Simulation summary

low-density a-InGaZnO₄ (ρ = 4.75 g/cm³), In atom (neighbours O at 2.06, 2.07, 2.08 and 2.10 Å; nearest metal Zn at 3.01 Å; 3.78 Å from the defect) at an O vacancy holding one H (charge 0; as H on metal; the missing O was bonded to 1 Ga and 3 Zn; nearest metals Ga at 1.6 Å, Zn at 1.8 Å, Zn at 2.2 Å, Zn at 3.7 Å and Zn at 3.8 Å); LAK on r2SCAN geometries (remark: a learned potential made the glass; this form is never the stable one in HSE06); site-projected s spin magnetisation (PAW sphere) 0.006 electrons; on-site p spin magnetisation within the PAW radius 0.004 electrons; spin-up minus spin-down d occupation in the atom's PAW sphere 0.000 electrons